Calculations on Pt2Ge3 (Pnma) (+2.4% uniaxial strain along [001]) with PBEsol yield a computed electronic band gap of 0.00 eV. Calculations on Cu2CoSnS4 (C2) with PBE yield an E_form of -0.32 eV/atom. Calculations on Al2SnO5 (P-1) (+1.6% biaxial strain in the (001) plane) with PBE yield a lattice parameter a of 5.923 Å, a lattice parameter b of 7.688 Å, a lattice parameter c of 8.383 Å, a mass density of 4.684 g cm⁻³, an average distance from each atom to its closest neighbor of 1.905 Å and a shortest O–neighbor distance in the first coordination shell of 1.861 Å. Calculations on Li2PtH4 (I4/mmm) with MACE-MPA-0 (machine-learned potential) yield a VRH shear modulus G of 19.12 GPa, a polycrystalline Young's modulus (Hill) of 49.40 GPa, a second-order elastic constant C11 of 99.95 GPa, a second-order elastic constant C12 of 7.43 GPa, a second-order elastic constant C13 of 16.73 GPa and a second-order elastic constant C33 of 75.96 GPa. Calculations on MoWO6 (P4mm) (-1.2% uniaxial strain along [110]) with PET-OMat-S (machine-learned potential) yield a strain energy Es of 3.056 meV/atom and a stress along the uniaxial loading direction (positive for tension) of -5.637 GPa. Calculations on FeNi (R-3m) with MS2 (remark: doubtful: it includes the strain energy of another functional's geometry) yield a ΔE relative to the CsCl-type structure of -38.57 meV/atom. Calculations on Ba2YPaO6 (Fm-3m) with r2SCAN (remark: doubtful) yield a hole effective mass (harmonic mean over directions) of 1.021 m0. Calculations on TaPtSe2Te2 (P3m1) with rev-vdW-DF2 yield a cell volume per atom of 24.9 Å^3/atom. Calculations on AlN (P63/mmc) with LDA yield a computed electronic band gap of 1.85 eV. Experimentally, AlN (phase not stated) has a band gap of 6.2 eV (extrapolated to 0 K, Varshni fit). Calculations on KRbInNaCl6 (F-43m) with PET-OMat-S (machine-learned potential) yield a cell volume per atom of 29.6 Å^3/atom. Calculations on alpha-Ta (+1% biaxial strain in the (001) plane) with PET-OMAD-S (machine-learned potential) yield a strain energy Es of 1.211 meV/atom and a mean in-plane stress (negative in compression) of 1.110 GPa. Calculations on Ta3N5 (Imm2) (-3% biaxial strain in the (001) plane) with HSE06@PBE yield a computed electronic band gap of 2.22 eV. Calculations on Ba2ZrTiO6 (Pmm2) (-2.25% biaxial strain in the (001) plane) with PBE yield a cell volume per atom of 14.1 Å^3/atom. Calculations on Re2MoO9 (P4/mmm) (-3% uniaxial strain along [110]) with MACE-MPA-0 (machine-learned potential) yield a cell volume per atom of 13.7 Å^3/atom. Calculations on VSe2 (P-3m1) (on the lattice of HfSe2) with LDA yield a net spin moment of 0.36 μ_B/atom. Calculations on Pb3HfTi2O9 (Pmm2) with PW91 yield a cell volume per atom of 13.7 Å^3/atom. With r2SCAN, we obtain for Zn2InSc3O8 (R-3m) a mass density of 4.955 g cm⁻³, an average distance from each atom to its closest neighbor of 2.055 Å, a lattice parameter a of 6.230 Å, a lattice parameter c of 15.21 Å and an average of the 6 shortest interatomic distances from the Sc site of 2.121 Å. Calculations on TiNbCGe (R3m) with PET-MAD-S 1.6 (machine-learned potential) yield a cell volume per atom of 13.9 Å^3/atom. With MACE-MPA-0 (machine-learned potential), we obtain for Fe2SnSi (P-6m2) (remark: without LO-TO splitting) a highest optical phonon frequency at Γ of 347 1/cm. With PBE, we obtain for 3R-AgNiO2 (-2.4% uniaxial strain along [11-20]) an average transverse strain of 1.069 %. Calculations on Li2NbOF5 (P31) with PBE yield a lattice parameter a of 5.037 Å, a lattice parameter c of 13.86 Å, a mass density of 3.564 g cm⁻³ and an average distance from each atom to its closest neighbor of 1.918 Å. In experiments on Li2NbOF5 (Li2ZrF6 type, P-31m), the density is 3.8 g/cm³ (powder). Calculations on Sr3Ru2MnO9 (P63mc) with r2SCAN yield a maximum atom-resolved spin moment of 3.990 Bohr magnetons. With AM05, we obtain for YCo3B2 (P6/mmm) a near-Fermi-level density of states (DOS, window half-width ≈ 0.2 eV) of 0.558 states/eV per atom. With r2SCAN, we obtain for BaGaGeH (P3m1) (+4.5% biaxial strain in the (11-20) plane) a strain energy Es of 25.49 meV/atom and a mean in-plane stress (negative in compression) of 4.010 GPa.